ordered Sc<sub>0.5</sub>In<sub>0.5</sub>N (space group P2/m, no. 10), Si<sub>In</sub> (site 2 of 3), x_Si = 12.5%
functional: PBEsol
cell length a: 5.541 Å
lattice parameter b: 3.205 Å
length of lattice vector c: 10.62 Å
doped-site bond distance d<sub>avg</sub>, averaged over the 6 nearest neighbours: 2.082 Å
relative change in mean atomic volume: -1.732 %

SnGe (space group R-3m), Ga substituting for Sn, 1 in 14
functional: PBE
cell length a: 4.349 Å
length of lattice vector c: 21.81 Å
doped-site bond distance d<sub>avg</sub>, averaged over the 4 nearest neighbours: 2.596 Å
relative change in mean atomic volume: -2.013 %

CaMg2, (10-10) film, about 11 Å thick
functional: PBEsol
cell length a: 6.229 Å
lattice parameter b: 9.863 Å
avg. NN distance r<sub>NN</sub>: 3.206 Å
thickness between the outermost atoms: 9.076 Å

Au<sub>3</sub>Cu (space group Cmmm, no. 65)
functional: PBEsol
cell length a: 5.716 Å
lattice parameter b: 11.31 Å
length of lattice vector c: 3.956 Å

MgSnN<sub>2</sub> (magnesium tin nitride) (space group R3m, no. 160)
functional: PBEsol
cell length a: 3.409 Å
length of lattice vector c: 16.83 Å
ρ: 5.028 g/cm^3
avg. NN distance r<sub>NN</sub>: 2.050 Å
shortest interatomic distance: 1.997 Å

TiW<sub>2</sub> (space group P-3m1, no. 164), Zr<sub>Ti</sub>, site fraction 1/9
functional: PBEsol
cell length a: 4.448 Å
length of lattice vector c: 2.757 Å
doped-site bond distance d<sub>avg</sub>, averaged over the 8 nearest neighbours: 2.776 Å
relative change in mean atomic volume: 1.107 %

WMoC (space group P2<sub>1</sub>2<sub>1</sub>2, no. 18)
functional: PBE
cell length a: 4.747 Å
lattice parameter b: 5.227 Å
length of lattice vector c: 6.087 Å
ρ: 12.83 g/cm^3
avg. NN distance r<sub>NN</sub>: 2.106 Å
shortest interatomic distance: 2.097 Å

HfSnS<sub>4</sub> (space group P2/m, no. 10), La<sub>Hf</sub>, biaxial ε<sub>∥</sub> = +1.5% in (100) (parent hex. {0001}), 1/4 substitution
functional: PBE+D3(BJ)
cell length a: 5.691 Å
lattice parameter b: 3.679 Å
length of lattice vector c: 6.455 Å
doped-site bond distance d<sub>avg</sub>, averaged over the 6 nearest neighbours: 2.822 Å
relative change in mean atomic volume: -0.719 %